Within HSE06 on r²SCAN+rVV10 geometries, wurtzite-type AlN with lithium substituted on 16.7% and tantalum on 16.7% of the cation sites (σ = 0, single SQS configuration, Al$_{32}$Li$_8$Ta$_8$N$_{48}$) (remark: this method missed its lab check) is found to have a calculated band gap E$_g$ (counting any defect levels) of 1.73 eV.
An In atom (bonded to 5 O; 3.68 Å from the defect) at an O vacancy (charge +2; the missing O was bonded to 2 In and 2 Zn; nearest metals Zn at 2.3 Å, In at 2.3 Å, In at 2.3 Å, Zn at 2.8 Å and Zn at 3.2 Å) in amorphous indium gallium zinc oxide with an atomic ratio of In:Ga:Zn = 1:1:2 was studied in HSE06 on r²SCAN geometries (remark: such values missed their lab check, which had only other elements; a learned potential made the glass), where its ¹¹⁵In quadrupolar coupling constant C_Q equals 186 MHz.